Simulation summary

Crystal  Symmetry  System  Theory  Magnetic moment per atom [μB/atom]
calcium hafnium manganese silicide (CaHfMn4Si4)  C2/m  -  DFT (PBEsol)  0.67
MnFeP2Se6  -  freestanding sheet  hybrid DFT (HSE06)  0.90
L10 MnGa  P4/mmm  at 3 GPa  DFT (PBEsol)  1.21
Pd2Ni5 intermetallic  R-3m  magnetic moments reversed on every other (11-20) plane  DFT (PBEsol)  0.00
lithium manganese fluoride (Li2MnF6)  P-31m  -  HSE03  0.33
CdMnSSe  P3m1  spins alternating (10-11) planes  hybrid DFT (HSE06)  0.00
Co4AgCu3  I4/mmm  +2.4% uniaxial strain along [001], other dimensions held  DFT (LDA)  0.90
Fe2Co3Pt intermetallic  Cmmm  -  DFT (PBEsol)  1.81
FePtNi2 intermetallic  P-6m2  -  LAK  1.17
MnFeCo3Ni3 intermetallic  P-4m2  +2.4% biaxial strain parallel to (001)  DFT (LDA)  1.29
Zr9Cr4Ni intermetallic  P6_3/mmc  -  DFT (PBE)  0.04
gamma-HMnO2  P2_1/c  at p = 4 GPa  WC  0.00
Cr3NiP4O16  Pm  -  PBE+U  0.42
MnWSb2  P-3m1  at 6 GPa  DFT (PBEsol)  0.55
bismuth cobalt gallium oxide (Bi2Co2Ga2O9)  Pbam  -  PBE+U  0.00
Fe2Co3Au3 intermetallic  Pmmm  -  PW91  1.40